Computed values

crystal, case, functional, remark, result
Pt(MeCp)Me3 adsorbed on bare Cu(111), molecularly adsorbed at 1.14 per nm², r2SCAN+rVV10, -, "energy cost of deforming the surface to its adsorbed geometry 0.02 eV; adsorbate contribution to the deformation energy 0.03 eV; interaction term of the adsorption energy, with adsorbate and surface in their deformed geometries -0.98 eV; nonlocal dispersion contribution to the adsorption energy -0.61 eV"
"tricarbonyl(1,3-cyclohexadiene)ruthenium adsorbed on hydroxylated monoclinic ZrO2(-111), with 4.5 bridging OH per nm²", molecularly adsorbed at 0.75 per nm², r2SCAN+rVV10, -, "energy cost of deforming the surface to its adsorbed geometry 0.08 eV; adsorbate contribution to the deformation energy 0.03 eV; interaction term of the adsorption energy, with adsorbate and surface in their deformed geometries -0.98 eV; nonlocal dispersion contribution to the adsorption energy -0.54 eV"
"atomic H adsorbed on bare Si0.5Ge0.5(100), with buckled dimers (p(2×2))", surface coverage 0.82 /nm², r2SCAN+rVV10, one random arrangement of the alloy, "energy cost of deforming the surface to its adsorbed geometry 0.64 eV; interaction term of the adsorption energy, with adsorbate and surface in their deformed geometries -3.74 eV; nonlocal dispersion contribution to the adsorption energy -0.02 eV; zero-point vibrational energy difference upon adsorption 0.20 eV; highest harmonic vibrational frequency of the adsorbate 2119 1/cm"
GaMe3 adsorbed on α-quartz SiO2(0001) with 9.7 geminal silanols per nm², molecularly adsorbed at 0.70 per nm², r2SCAN+rVV10, -, "energy cost of deforming the surface to its adsorbed geometry 0.23 eV; adsorbate contribution to the deformation energy 0.13 eV; interaction term of the adsorption energy, with adsorbate and surface in their deformed geometries -1.09 eV; nonlocal dispersion contribution to the adsorption energy -0.33 eV"
"atomic H adsorbed on bare tetragonal SrTiO3(001), TiO2-ended", coverage 0.83 per nm², r2SCAN+rVV10, "a self-trapped state could be lower; the gap nearly closes, so it's sensitive to the cell and method; the real surface's reconstruction is left out", "energy cost of deforming the surface to its adsorbed geometry 1.47 eV; interaction term of the adsorption energy, with adsorbate and surface in their deformed geometries -4.20 eV; nonlocal dispersion contribution to the adsorption energy -0.03 eV; zero-point vibrational energy difference upon adsorption 0.32 eV; highest harmonic vibrational frequency of the adsorbate 3582 1/cm"
"adsorbed NF3 on the O-terminated TiN(111) surface, where O fully occupies the next N layer and every third O carries one H", molecularly adsorbed at 1.08 per nm², r2SCAN+rVV10, "an idealized termination; at best metastable, as a reacted form is lower in r2SCAN+rVV10", "energy cost of deforming the surface to its adsorbed geometry 0.00 eV; adsorbate contribution to the deformation energy 0.00 eV; interaction term of the adsorption energy, with adsorbate and surface in their deformed geometries -0.26 eV; nonlocal dispersion contribution to the adsorption energy -0.15 eV; zero-point vibrational energy difference upon adsorption 0.01 eV; highest harmonic vibrational frequency of the adsorbate 1041 1/cm"
CF2/graphene (freestanding), molecularly adsorbed at 0.77 per nm², r2SCAN+rVV10, -, "energy cost of deforming the surface to its adsorbed geometry 0.00 eV; adsorbate contribution to the deformation energy 0.00 eV; interaction term of the adsorption energy, with adsorbate and surface in their deformed geometries -0.21 eV; nonlocal dispersion contribution to the adsorption energy -0.12 eV; zero-point vibrational energy difference upon adsorption 0.02 eV; highest harmonic vibrational frequency of the adsorbate 1190 1/cm"
CH3F on hydroxylated monoclinic HfO2(-111) with 2.3 terminal and 2.3 bridging OH per nm², molecularly adsorbed at 0.76 per nm², r2SCAN+rVV10, -, "energy cost of deforming the surface to its adsorbed geometry 0.09 eV; adsorbate contribution to the deformation energy 0.04 eV; interaction term of the adsorption energy, with adsorbate and surface in their deformed geometries -0.94 eV; nonlocal dispersion contribution to the adsorption energy -0.20 eV; zero-point vibrational energy difference upon adsorption 0.06 eV; highest harmonic vibrational frequency of the adsorbate 3175 1/cm"
"Mo(CO)6 adsorbed on a bare NiSi(010) slab, Pnma convention with the shortest lattice constant along b", molecularly adsorbed at 0.89 per nm², r2SCAN+rVV10, "the thin slab distorts; the surface is metastable, as it has a lower form; at best metastable, as a reacted form is lower in r2SCAN+rVV10; a bond of the surface opens", "energy cost of deforming the surface to its adsorbed geometry 0.61 eV; adsorbate contribution to the deformation energy 3.61 eV; interaction term of the adsorption energy, with adsorbate and surface in their deformed geometries -6.01 eV; nonlocal dispersion contribution to the adsorption energy -0.81 eV"
Ge(100)-(2×1) with one SH and one H on each dimer (SH all on the same side of the row) and adsorbed HCl, molecularly adsorbed at 0.78 per nm², r2SCAN+rVV10, -, "energy cost of deforming the surface to its adsorbed geometry 0.05 eV; adsorbate contribution to the deformation energy 0.04 eV; interaction term of the adsorption energy, with adsorbate and surface in their deformed geometries -0.43 eV; nonlocal dispersion contribution to the adsorption energy -0.11 eV; zero-point vibrational energy difference upon adsorption 0.04 eV; highest harmonic vibrational frequency of the adsorbate 2232 1/cm"
SiF2 on an otherwise clean Co(0001) surface, molecularly adsorbed at 1.19 per nm², r2SCAN+rVV10, a lower site may have been missed, "energy cost of deforming the surface to its adsorbed geometry 0.02 eV; adsorbate contribution to the deformation energy 0.00 eV; interaction term of the adsorption energy, with adsorbate and surface in their deformed geometries -2.72 eV; nonlocal dispersion contribution to the adsorption energy -0.25 eV; zero-point vibrational energy difference upon adsorption 0.05 eV; highest harmonic vibrational frequency of the adsorbate 872 1/cm"
SiH3Cl/Si(100)-(2×1)-H (one H bonded to each dimer atom), molecularly adsorbed at 0.85 per nm², r2SCAN+rVV10, -, "energy cost of deforming the surface to its adsorbed geometry 0.00 eV; adsorbate contribution to the deformation energy 0.00 eV; interaction term of the adsorption energy, with adsorbate and surface in their deformed geometries -0.26 eV; nonlocal dispersion contribution to the adsorption energy -0.18 eV; zero-point vibrational energy difference upon adsorption 0.03 eV; highest harmonic vibrational frequency of the adsorbate 2253 1/cm"
CHF3 on the clean rutile TiO2(110) surface, molecularly adsorbed at 0.87 per nm², r2SCAN+rVV10, -, "energy cost of deforming the surface to its adsorbed geometry 0.06 eV; adsorbate contribution to the deformation energy 0.03 eV; interaction term of the adsorption energy, with adsorbate and surface in their deformed geometries -0.76 eV; nonlocal dispersion contribution to the adsorption energy -0.25 eV; zero-point vibrational energy difference upon adsorption 0.03 eV; highest harmonic vibrational frequency of the adsorbate 3157 1/cm"
AlCl3 adsorption complex on an isolated two-dimensional WS2 single layer, molecularly adsorbed at 0.72 per nm², r2SCAN+rVV10, -, "energy cost of deforming the surface to its adsorbed geometry 0.02 eV; adsorbate contribution to the deformation energy 0.28 eV; interaction term of the adsorption energy, with adsorbate and surface in their deformed geometries -1.02 eV; nonlocal dispersion contribution to the adsorption energy -0.36 eV; zero-point vibrational energy difference upon adsorption 0.02 eV; highest harmonic vibrational frequency of the adsorbate 573 1/cm"
Zr(NEtMe)4 adsorbed on bare α-Al2O3(0001), molecularly adsorbed at 0.73 per nm², r2SCAN+rVV10, -, "energy cost of deforming the surface to its adsorbed geometry 1.55 eV; adsorbate contribution to the deformation energy 3.95 eV; interaction term of the adsorption energy, with adsorbate and surface in their deformed geometries -11.78 eV; nonlocal dispersion contribution to the adsorption energy -1.25 eV"
SiH4 adsorbed on β-Si3N4(0001) with 6.0 F and 6.0 NH per nm², "coverage 0.67 per nm², intact", r2SCAN+rVV10, -, "energy cost of deforming the surface to its adsorbed geometry 0.00 eV; adsorbate contribution to the deformation energy 0.00 eV; interaction term of the adsorption energy, with adsorbate and surface in their deformed geometries -0.26 eV; nonlocal dispersion contribution to the adsorption energy -0.16 eV; zero-point vibrational energy difference upon adsorption 0.05 eV; highest harmonic vibrational frequency of the adsorbate 2247 1/cm"